crystal  space group  method  remark  net magnetization [μB/atom]
KNi2O3  R-3m  r2SCAN+rVV10  the magnetic order is undecided  0.0